DFT results

At the r2SCAN level, Zn on Si's site next to interstitial Si in diamond cubic Si (Fd-3m) (net spin 0 μB at charge +2 and 1 μB at charge +1) (remark: it has rearranged away from the named sites; this method missed its lab check) shows a (2+/1+) defect level above the top of the valence band of 0.01 eV and a (2+/1+) defect level below the bottom of the conduction band of 0.76 eV.